First-principles data

Q: What does r2SCAN give for hexagonal La₂Pd₂SiP (P6̄m2)?
A: The La 5d partial density of states at the Fermi level per eV per La atom is 0.34, the La 4f partial density of states at the Fermi level per eV per La atom is 0.054, the Pd 4d partial density of states at the Fermi level per eV per Pd atom is 0.23, the Si 3p partial density of states at the Fermi level per eV per Si atom is 0.65 and the P 3p partial density of states at the Fermi level per eV per P atom is 0.24.

Q: What does r2SCAN+rVV10 give for La4SbNSe2 (Cmcm)?
A: The Sb-site Vzz is 18.0 ×10²¹ V/m², the quadrupole asymmetry parameter for antimony is 0.19, the magnitude of the Sb quadrupole coupling constant is 236 MHz, the position of the highest-frequency peak in the antimony NQR spectrum is 70.2 MHz, the N-site Vzz is 1.11 ×10²¹ V/m² and the quadrupole asymmetry parameter for nitrogen is 0.00.

Q: What does r2SCAN give for rhombohedral Sc₄AgAu₂Ga (R3̄m)?
A: The Sc 3d partial density of states at the Fermi level per eV per Sc atom is 0.81, the Ag 4d partial density of states at the Fermi level per eV per Ag atom is 0.054, the Au 5d partial density of states at the Fermi level per eV per Au atom is 0.12, the Ga 4s partial density of states at the Fermi level per eV per Ga atom is 0.022 and the Ga 4p partial density of states at the Fermi level per eV per Ga atom is 0.33.

Task: estimate the r2SCAN shifted to the HSE06 gap result for NaBN2H6 (P21/c).
Answer: absorption threshold for vertical transitions at α = 1 μm⁻¹ 5.88 eV, theoretical E_onset − Eg 0.03 eV, absorption threshold for vertical transitions at α = 10 μm⁻¹ 6.51 eV, absorption coefficient at 589 nm from direct transitions 0.00 per μm and photovoltaic efficiency limit of a 0.5 μm film from direct optical transitions 0.0 %

Q: What does r2SCAN give for BaSrZrSnO6 (F-43m)?
A: The avg. Bader vol. (Ba) is 21.8 Å³, the avg. Bader vol. (Sr) is 17.4 Å³, the avg. Bader vol. (Zr) is 9.7 Å³, the avg. Bader vol. (Sn) is 9.4 Å³ and the avg. Bader vol. (O) is 13.8 Å³.

Task: estimate the r2SCAN result for monoclinic Ca₂ZnP₂ (P2₁/c).
Answer: DOS effective mass md* of the conduction band 2.7 m_0, effective density of states for electrons at T = 300 K 1.1e+20 cm⁻³, E_CB2 − E_CB1 0.00 eV, effective mass of holes 0.72 m_0, effective hole mass for density of states calculations 0.86 m_0 and effective density of states for holes at T = 300 K 2e+19 cm⁻³

Q: What does r2SCAN give for hexagonal UPtSn (P6̄2m)?
A: The U 6d orbital occupancy per atom is 2.5, the DOS-weighted average of E − EF over occupied U 6d states is -3.25 eV, the U 5f orbital occupancy per atom is 3.1, the DOS-weighted average of E − EF over occupied U 5f states is -0.56 eV, the Pt 5d orbital occupancy per atom is 8.8 and the DOS-weighted average of E − EF over occupied Pt 5d states is -4.07 eV.

Q: What does r2SCAN+rVV10 give for rhombohedral K₃Y₃MnS₈ (R3̄m)?
A: The formation energy per atom is -1.8 eV/atom.

Q: What does r2SCAN give for cubic Sc₁₂Cu₆Ga (Im3̄)?
A: The formation energy per atom is -0.2 eV/atom.

Q: What does r2SCAN give for trigonal PdCu₃Au₇ (P3m1)?
A: The cell volume per atom is 17 Å3/atom.

Q: What does r2SCAN give for CeCoGeH (P4/nmm)?
A: The avg. Bader vol. (Ce) is 19.7 Å³, the avg. Bader vol. (Co) is 13.6 Å³, the avg. Bader vol. (Ge) is 20.1 Å³ and the avg. Bader vol. (H) is 8.0 Å³.

Q: What does r2SCAN give for monoclinic Ba₃AlSn₃ (C2/m)?
A: The formation energy per atom is -0.7 eV/atom.

Task: estimate the r2SCAN+rVV10 result for monoclinic Y₅PTe₅ (C2/m).
Answer: ωp 3.22 eV, √⟨v_F²⟩ 5.93 ×10⁵ m/s, figure of merit ρ0λ 29.0 ×10⁻¹⁶ Ω m², minimum plasma frequency 2.80 eV, Drude plasma energy (maximum over directions) 3.65 eV and ρλ product along the best axis 24.5 ×10⁻¹⁶ Ω m²

Task: estimate the r2SCAN+rVV10 shifted to the HSE06 gap result for orthorhombic CsRb₂LiO₂ (Pnnm).
Answer: index of refraction along a at a wavelength of 589 nm 1.84, n (E ∥ b, λ = 589 nm) 1.79 and nc(589 nm) 1.87

Task: estimate the r2SCAN result for FeB-type EuCu.
Answer: avg. Bader vol. (Eu) 24.2 Å³ and avg. Bader vol. (Cu) 25.4 Å³

Task: estimate the r2SCAN+rVV10 result for alpha-germanium telluride (R3m).
Answer: electron effective mass m* 0.17 m_0